{"compound": "monoclinic intermetallic Y8PdAu2", "space_group": "C2/m", "method": "r2SCAN meta-GGA", "cell volume per atom [A^3/atom]": 27.3}
{"compound": "orthorhombic LiBaCeS3 (lithium barium cerium sulfide)", "space_group": "Cmcm", "method": "HSE06 hybrid DFT", "calculated band-gap energy [eV]": 2.46}
{"compound": "monoclinic intermetallic Pd5Au5Al2", "space_group": "C2/m", "method": "r2SCAN meta-GGA", "partial DOS of Pd 4d states at E_F per eV and Pd atom": 0.29, "partial DOS of Au 5d states at E_F per eV and Au atom": 0.11, "partial DOS of Al 3p states at E_F per eV and Al atom": 0.37}
{"compound": "orthorhombic PaH2Te", "space_group": "Pmmn", "method": "r2SCAN meta-GGA", "Te 5s-band center vs. E_F (occupied states) [eV]": -11.79, "n(Te 5p) per atom summed over filled states": 4.1, "Te 5p-band center vs. E_F (occupied states) [eV]": -3.23}
{"compound": "tetragonal intermetallic Y2ZnBi4", "space_group": "P-4m2", "method": "r2SCAN+rVV10", "bare conduction-electron plasma energy E_p [eV]": 4.90, "minimum unscreened plasma energy over polarizations [eV]": 2.77, "lowest bulk plasmon energy [eV]": 14.18, "opaque-surface solar absorptance α_sol [%]": 43, "daylight transmittance of a 10 nm film [%]": 23, "width of the energy range where the principal components of Re ε differ in sign [eV]": 0.00}
{"compound": "triclinic Ca2CrWO6 (calcium chromium tungsten oxide)", "space_group": "P-1", "method": "r2SCAN+U", "mean Bader basin volume V_Bader of Ca [Å^3]": 11.6, "mean Bader basin volume V_Bader of Cr [Å^3]": 7.5, "mean Bader basin volume V_Bader of W [Å^3]": 9.4, "mean Bader basin volume V_Bader of O [Å^3]": 12.4}
{"compound": "post-perovskite IrNaO3", "method": "r2SCAN meta-GGA", "⟨q_Bader⟩(Na) [e]": 0.89, "⟨q_Bader⟩(Ir) [e]": 1.99, "⟨q_Bader⟩(O) [e]": -0.96}
{"compound": "tetragonal Zr2Ni2Rh4B (zirconium nickel rhodium boride)", "space_group": "I4/mmm", "method": "r2SCAN meta-GGA", "⟨q_Bader⟩(Zr) [e]": 1.77, "⟨q_Bader⟩(Ni) [e]": -0.26, "⟨q_Bader⟩(Rh) [e]": -0.76, "⟨q_Bader⟩(B) [e]": 0.03}
{"compound": "monoclinic C2S2Cl4", "space_group": "P2_1/c", "method": "r2SCAN+rVV10", "energy spacing of the two uppermost valence bands [eV]": 0.00}
{"compound": "monoclinic K2MgU2Se6 (potassium magnesium uranium selenide)", "space_group": "C2/m", "method": "r2SCAN+rVV10", "cell volume per atom [A^3/atom]": 30.5}
{"compound": "trigonal TaBaSbS6", "space_group": "P312", "method": "r2SCAN+rVV10", "enthalpy of formation [eV/atom]": -1.03}
{"compound": "orthorhombic YGaSi (yttrium gallium silicide)", "space_group": "Imma", "method": "r2SCAN meta-GGA", "lightness (L*)": 80, "color coordinate a*": 0.00, "color parameter b*": 6, "chroma (C*_ab)": 6}
{"compound": "Cs2AcBiSe4", "space_group": "P2/m", "method": "r2SCAN+rVV10", "CBM effective mass [m₀]": 0.36}
{"compound": "monoclinic Zr6P5 (zirconium phosphide)", "space_group": "C2/m", "method": "r2SCAN meta-GGA", "DOS(E_F) [per eV per atom]": 0.48}
{"compound": "monoclinic NiP2O7", "space_group": "C2", "method": "HSE06 hybrid DFT", "calculated band-gap energy [eV]": 1.35}
{"compound": "monoclinic C13H16O2", "space_group": "P2_1", "method": "r2SCAN+rVV10", "⟨q_Bader⟩(C) [e]": 0.14, "⟨q_Bader⟩(H) [e]": 0.03, "⟨q_Bader⟩(O) [e]": -1.14}
{"compound": "trigonal TlMnSnBr6 (thallium manganese tin bromide)", "space_group": "P312", "method": "r2SCAN+U+rVV10", "ab-plane effective electron mass [m₀]": 11, "effective mass of electrons along the crystallographic c axis [m₀]": 16}
{"compound": "orthorhombic Ti5Ge4 (titanium germanide)", "space_group": "Pnma", "method": "r2SCAN meta-GGA", "mean Bader basin volume V_Bader of Ti [Å^3]": 11.1, "mean Bader basin volume V_Bader of Ge [Å^3]": 22.0}
{"compound": "rhombohedral CuSmPCl", "space_group": "R-3m", "method": "r2SCAN+rVV10", "ab-plane effective electron mass [m₀]": 0.59, "effective mass of electrons along the crystallographic c axis [m₀]": 1.0}
{"compound": "monoclinic DyKGe2O6", "space_group": "C2/c", "method": "r2SCAN meta-GGA", "density-of-states mass of conduction electrons [m₀]": 0.47, "conduction-band effective DOS at 300 K [cm⁻³]": 8e+18, "ΔE to next CB [eV]": 1.56, "hole eff. mass [m₀]": 5.1, "hole density-of-states effective mass [m₀]": 5.1, "VB effective density of states at 300 K [cm⁻³]": 2.9e+20}
{"compound": "triclinic Fe5Ti3O12 (iron titanium oxide)", "space_group": "P1", "method": "r2SCAN+U", "effective electron mass at 23° to the [1−10] direction [m₀]": 21, "effective electron mass at 5° to the [110] direction [m₀]": 37}
{"compound": "monoclinic intermetallic Ca3Ga3Al", "space_group": "C2/m", "method": "r2SCAN meta-GGA", "⟨q_Bader⟩(Ca) [e]": 1.34, "⟨q_Bader⟩(Ga) [e]": -1.50, "⟨q_Bader⟩(Al) [e]": 0.49}
{"compound": "orthorhombic ScTi2N (scandium titanium nitride)", "space_group": "Cmmm", "method": "r2SCAN meta-GGA", "Ti–N nearest-neighbor distance [Å]": 2.05, "Sc–N nearest-neighbor distance [Å]": 2.29}
{"compound": "KCeP4O12", "space_group": "P21", "method": "r2SCAN+U", "J_s [T]": 0.046}
{"compound": "Sr2Pd6Sb3", "space_group": "P-62m", "method": "r2SCAN meta-GGA", "calculated energy gap including spin-orbit interaction [eV]": 0.00}
{"compound": "trigonal EuCs3Sb2O6", "space_group": "P-3m1", "method": "r2SCAN meta-GGA", "CBM effective mass [m₀]": 5.70}
{"compound": "trigonal Pt9Ca3GeB2", "space_group": "P-3m1", "method": "r2SCAN meta-GGA", "DOS(E_F) [per eV per atom]": 0.26}
{"compound": "Rh8SnSb2", "space_group": "Immm", "method": "r2SCAN meta-GGA", "mean Bader basin volume V_Bader of Rh [Å^3]": 15.9, "mean Bader basin volume V_Bader of Sn [Å^3]": 14.0, "mean Bader basin volume V_Bader of Sb [Å^3]": 17.6}
{"compound": "tetragonal MnY2O2Se2", "space_group": "P-4m2", "method": "r2SCAN meta-GGA", "energy above the convex hull [meV/atom]": 17, "cohesive energy per atom [eV/atom]": 5.87, "theoretical density [g cm⁻³]": 5.27}
{"compound": "Ba4As2S", "space_group": "I-42d", "method": "r2SCAN+rVV10", "EFG V_zz (Ba) [×10²¹ V/m²]": -6.96, "asymmetry parameter of the electric field gradient at Ba": 0.35, "absolute value of the nuclear quadrupole coupling constant of barium [MHz]": 39.7, "highest-frequency Ba NQR line [MHz]": 20.3, "EFG V_zz (As) [×10²¹ V/m²]": 3.98, "asymmetry parameter of the electric field gradient at As": 0.75}
{"compound": "hexagonal intermetallic Pd2AgAu3In3", "space_group": "P-62m", "method": "r2SCAN meta-GGA", "n(In 5s) per atom summed over filled states": 1.1, "In 5s-band center vs. E_F (occupied states) [eV]": -6.35, "n(In 5p) per atom summed over filled states": 2.3, "In 5p-band center vs. E_F (occupied states) [eV]": -3.90}
{"compound": "monoclinic Ca2AmNbO6 (calcium americium niobium oxide)", "space_group": "Pc", "method": "r2SCAN meta-GGA", "cell volume per atom [A^3/atom]": 13.4}